Simulation summary

crystal, space group, functional, result
Hg2Zn5S7, #119, DD-r2SCANH+SOC, theoretical energy band gap 2.09 eV
SrMnWO6, #149, DFT-PBEsol, ΔH_f -2.36 eV/atom
Na2LiRhH6, #164, MACE-MPA-0 (machine-learned potential), bulk elastic modulus 26 GPa
Mg6S2SeTe3, #156, DFT (r2SCAN), mass per unit volume 3.269 g cm⁻³; ⟨d_NN⟩ 2.582 Å; length of lattice vector a 4.306 Å; unit-cell edge length c 21.25 Å; average nearest-neighbor distance at the 4-coordinate Mg site 2.649 Å